Gd3LuGe4O14 (R-3m)
functional: r2SCAN
compression modulus: 214 GPa

Pt3IrS8 (P2/m)
functional: r2SCAN
compression modulus: 64 GPa

Y2RhIrTe2 (I-42d)
functional: r²SCAN+rVV10
compression modulus: 114 GPa

ZrTi2GeN (Cmcm)
functional: PBEsol
compression modulus: 173 GPa

CaScZnGaAs2O2 (R3m)
functional: r2SCAN
compression modulus: 65 GPa

MgGaSbSe (Pmn2_1)
functional: r²SCAN+rVV10
compression modulus: 51 GPa

BaSrPH (P21/c)
functional: r²SCAN+rVV10
compression modulus: 35 GPa

Co2AlGe2 (P4/nmm)
functional: r²SCAN+rVV10
compression modulus: 152 GPa